Computed values

We ran PW6B95-D3(BJ) on a saddle from the learned potential OrbMol-v2 on the gas-phase protolysis Pt(CH3)F(CO)2 + HF → PtF2(CO)2 + CH4 (remark: not checked against measurements; DFT didn't confirm this saddle) and found that its transition-state electronic energy relative to the separated reactants (singlet path) is 179.1 kJ/mol. We ran r2SCAN-D4 on a saddle from the learned potential OrbMol-v2 on the gas-phase protolysis WH2Cp2 + HBr → WH2CpBr + CpH (remark: not checked against measurements; DFT didn't confirm this saddle) and found that its transition-state electronic energy relative to the separated reactants (singlet path) is 110.3 kJ/mol. When the gas-phase reaction Mo(N(CH3)2)4 + cyclo[NHSiH2NHSiH2] → Mo(NHSiH2NHSiH2N(CH3)2)(N(CH3)2)3 (second reactant: a molecular model of a silazane ring of two Si; surface modeled: silicon nitride) is calculated with PW6B95-D3(BJ) on a saddle from the learned potential OrbMol-v2 (remark: not checked against measurements; DFT didn't confirm this saddle; a structure keeps a stray imaginary mode), the transition-state electronic energy relative to the separated reactants (singlet path, step 2 of 2) is -56.2 kJ/mol. We ran PW6B95-D3(BJ) on a saddle from the learned potential OrbMol-v2 on the reaction ReCl₅(g) + SiH₂Cl₂(g) → Re(SiHCl₂)Cl₄(g) + HCl(g) (remark: not checked against measurements; DFT didn't confirm this saddle; strong spin-orbit coupling is left out) and found that its transition-state electronic energy relative to the separated reactants (triplet path) is 102.8 kJ/mol. When the gas-phase reaction CoCp(CO) + Si(OH)3(Si(OH)3) → Co(Si(OH)3)2Cp(CO) (second reactant: a molecular model of an oxygen vacancy, which is an Si-Si bond; surface modeled: silica) is calculated with ωB97M-V on a saddle from the learned potential OrbMol-v2 (remark: not checked against measurements; DFT didn't confirm this saddle), the transition-state electronic energy relative to the separated reactants (triplet path, step 2 of 2) is -31.2 kJ/mol. We ran PW6B95-D3(BJ) on a saddle from the learned potential OrbMol-v2 on the gas-phase reaction Hf(N(CH3)2)3Cp + cyclo[OSiH2OSiH2] → Hf(OSiH2OSiH2(cyclo[CHCHCHCHCH]))(N(CH3)2)3 (second reactant: a molecular model of a siloxane ring of two Si; surface modeled: silica) (remark: not checked against measurements; DFT didn't confirm this saddle) and found that its transition-state electronic energy relative to the separated reactants (singlet path) is 40.6 kJ/mol. When the gas-phase oxidative addition IrCl3 + CH4 → IrH(CH3)Cl3 is calculated with r2SCAN-D4 on a saddle from the learned potential OrbMol-v2 (remark: not checked against measurements; DFT didn't confirm this saddle; strong spin-orbit coupling is left out), the transition-state electronic energy relative to the separated reactants (singlet path, step 1 of 2) is 47.8 kJ/mol and the transition-state electronic energy relative to the separated reactants (singlet path, step 2 of 2) is 56.6 kJ/mol.